Simulation summary

SnGe (space group I-4m2); MACE-MPA-0 (machine-learned potential); ΔE_mix vs. I41/amd Sn and I41/amd Ge 27.63 meV per atom
tetragonal Sn3Ge (space group No. 122); GFN1-xTB (tight binding); ΔE_mix vs. I41/amd Sn and I41/amd Ge -292.6 meV per atom